r²SCAN gives In₃AlAsSb₃ (Cm, monoclinic) a mean separation ⟨d⟩ between indium and its 4 closest neighbors of 2.787 Å and a mean separation ⟨d⟩ between aluminum and its 4 closest neighbors of 2.631 Å.

r²SCAN predicts that Ga₃InP₄ (Amm2, orthorhombic) has a mean separation ⟨d⟩ between indium and its 4 closest neighbors of 2.513 Å.

r²SCAN predicts that Sn₇InAu₂ (P1, triclinic) has a mean separation ⟨d⟩ between indium and its 4 closest neighbors of 2.971 Å.

r²SCAN predicts that In₃AlS₂Se₄ (P1, triclinic) has a mean separation ⟨d⟩ between indium and its 4 closest neighbors of 2.577 Å.